## monoclinic Ge$_2$Si$_5$C (Cm, monoclinic), Sn at the Si position ($\mathrm{Sn_{Si}}$) (site 4 of 5), 1/30 substitution
r²SCAN+D3(BJ)-ATM+SOC results
density of electronic states g(E) within roughly 0.4 eV on either side of the Fermi level: 0.057 states/eV per atom

## LaPtPdIn (P-6m2)
WC results
density of electronic states g(E) within roughly 0.4 eV on either side of the Fermi level: 0.486 states/eV per atom

## tetragonal Pd$_4$Cu$_3$Ga (I4/mmm, tetragonal)
rev-vdW-DF2 results
density of electronic states g(E) within roughly 0.4 eV on either side of the Fermi level: 0.274 states/eV per atom

## orthorhombic Ba$_2$GaSi$_3$ (Fmmm, orthorhombic)
WC results
density of electronic states g(E) within roughly 0.4 eV on either side of the Fermi level: 0.494 states/eV per atom

## purple plague (AuAl$_2$), Ni at the Au position ($\mathrm{Ni_{Au}}$), 1/8 substitution
GGA-PBEsol results
density of electronic states g(E) within roughly 0.4 eV on either side of the Fermi level: 0.311 states/eV per atom

## Ta$_3$AlC$_2$ MAX phase, Mg at the Al position ($\mathrm{Mg_{Al}}$), with 25% magnesium
r²SCAN+SOC results
density of electronic states g(E) within roughly 0.4 eV on either side of the Fermi level: 0.274 states/eV per atom

## RuPtNi2Si8 (P-1)
optB86b-vdW results
density of electronic states g(E) within roughly 0.4 eV on either side of the Fermi level: 0.261 states/eV per atom

## A15 V$_3$Pd, Hf at the vanadium position ($\mathrm{Hf_{V}}$), 1/24 substitution
r²SCAN results
density of electronic states g(E) within roughly 0.4 eV on either side of the Fermi level: 1.219 states/eV per atom

## tetragonal YRuSi (P4/nmm, tetragonal)
HSE06 results
density of electronic states g(E) within roughly 0.4 eV on either side of the Fermi level: 0.472 states/eV per atom

## Co2HfSi2 (I4/mmm), In substituting for Hf, 1 in 5
vdW-DF3-opt2 results
density of electronic states g(E) within roughly 0.4 eV on either side of the Fermi level: 0.559 states/eV per atom

## orthorhombic Pt$_6$Ag$_2$Zn (Fmmm, orthorhombic)
r²SCAN+SOC results
density of electronic states g(E) within roughly 0.4 eV on either side of the Fermi level: 0.761 states/eV per atom

## tetragonal La$_2$Zn$_5$Al$_3$ (P$\bar{4}$m2, tetragonal)
r²SCAN results
density of electronic states g(E) within roughly 0.4 eV on either side of the Fermi level: 0.416 states/eV per atom

## monoclinic MoAl$_4$ (Cm, monoclinic), Ge at the Al position ($\mathrm{Ge_{Al}}$) (site 1 of 7), 1/24 substitution
GGA-PBEsol results
density of electronic states g(E) within roughly 0.4 eV on either side of the Fermi level: 0.311 states/eV per atom

## tetragonal Ca$_2$AuCu (P4/mmm, tetragonal), Zn at the Cu position ($\mathrm{Zn_{Cu}}$), 1/8 substitution
r²SCAN results
density of electronic states g(E) within roughly 0.4 eV on either side of the Fermi level: 0.624 states/eV per atom

## V2TiMoO8 (vanadium titanium molybdenum oxide) (Cmm2, No. 35), point defect N_O (site 3 of 4), site fraction 1/16
r²SCAN+D3(BJ)-ATM results
density of electronic states g(E) within roughly 0.4 eV on either side of the Fermi level: 0.330 states/eV per atom
near-E$_F$ spin polarization: 90.10 %
net magnetic moment of the simulation cell (spin only): 7 μB
largest local spin magnetic moment μ$_{spin}$: 1.394 μB

## monoclinic AgAu$_3$Sn (C2/c, monoclinic), neutral Ag vacancy ($\mathrm{V_{Ag}}$), 30-atom supercell
LDA results
density of electronic states g(E) within roughly 0.4 eV on either side of the Fermi level: 0.293 states/eV per atom

## Hf6TiN7 (R-3m), O substituting for N (site 2 of 4), 14.3% O
rev-vdW-DF2 results
density of electronic states g(E) within roughly 0.4 eV on either side of the Fermi level: 0.341 states/eV per atom

## Ga3AlP2Sb2 (R3m), Zn substituting for Ga (site 1 of 3), 1 in 12
HSE06 results
density of electronic states g(E) within roughly 0.4 eV on either side of the Fermi level: 0.094 states/eV per atom

## monoclinic Ta$_{15}$Sc$_2$Nb$_{13}$C$_{15}$ (Cm, monoclinic), large pair separation
HSE06 results
density of electronic states g(E) within roughly 0.4 eV on either side of the Fermi level: 0.298 states/eV per atom

## monoclinic Ir$_2$CoZn (Cm, monoclinic), Au at the Zn position ($\mathrm{Au_{Zn}}$), 1/9 substitution
GGA-PBEsol results
density of electronic states g(E) within roughly 0.4 eV on either side of the Fermi level: 0.979 states/eV per atom
near-E$_F$ spin polarization: -15.41 %
net magnetic moment of the simulation cell (spin only): 19.45 μB
largest local spin magnetic moment μ$_{spin}$: 1.736 μB

## tetragonal CaSc$_2$Pt$_3$ (P4/mmm, tetragonal), Co at the Pt position ($\mathrm{Co_{Pt}}$) (14-fold site), 1/12 substitution
HSE06 results
density of electronic states g(E) within roughly 0.4 eV on either side of the Fermi level: 0.452 states/eV per atom

## monoclinic Na$_2$MnSnO$_4$ (P2/m, monoclinic), neutral O vacancy ($\mathrm{V_{O}}$) (next to 1 Mn, 3 Na and 2 Sn), 32-atom supercell
GGA-PBEsol results
density of electronic states g(E) within roughly 0.4 eV on either side of the Fermi level: 0.182 states/eV per atom
near-E$_F$ spin polarization: 72.88 %
net magnetic moment of the simulation cell (spin only): 18.02 μB
largest local spin magnetic moment μ$_{spin}$: 4.136 μB

## SrNi2Sb2 (P4/nmm)
r²SCAN results
density of electronic states g(E) within roughly 0.4 eV on either side of the Fermi level: 0.569 states/eV per atom

## trigonal SrMgZn$_2$Ge$_2$ (P$\bar{3}$m1, trigonal), neutral Ge vacancy ($\mathrm{V_{Ge}}$), 24-atom supercell
HISS results
density of electronic states g(E) within roughly 0.4 eV on either side of the Fermi level: 0.172 states/eV per atom